Within DFT-PBEsol, a sheet of W2MoTe2SSe3 is found to have an average electron effective mass of 0.53 m₀.
Within DFT-PBE, ZnMnF4 (P4/mmm) is found to have an average electron effective mass of 0.43 m₀.
HfWO5 (Pmn21) (-1.5% axial strain in the [100] direction) was studied in DFT (r2SCAN), where its average electron effective mass equals 0.70 m₀.
Cd3TeO6 (P21/c) was studied in DFT-PBEsol, where its average electron effective mass equals 0.17 m₀.
yttrium tantalate (YTaO4) (P-4m2) was studied in DFT-PBE (remark: doubtful), where its average electron effective mass equals 0.70 m₀.
Ba3ZrSn2O9 (P4/mmm) was studied in r2SCAN+rVV10, where its average electron effective mass equals 0.26 m₀.
lanthanum yttrium oxide (LaYO3) (P-3m1) was studied in r2SCAN+D3(BJ), where its average electron effective mass equals 1.03 m₀.
Within TASK, WSTe (R3m) is found to have an average electron effective mass of 0.45 m₀.